{"formula": "Al3Ru2", "sg": "I4/mmm", "case": "freestanding NW (wire axis ∥ [100], D = 0.47 nm), 4 atoms per repeat, as Al2Ru2", "xc": "RPBE on rescaled r2SCAN geometries", "remark": "not checked against measurements", "energy per atom relative to the bulk crystal at 0 K (excess atoms referenced to Ru metal) [eV/atom]": 1.632, "0 K surface excess energy per nominal area with a metallic Ru reservoir for off-stoichiometric atoms [J/m^2]": 2.23}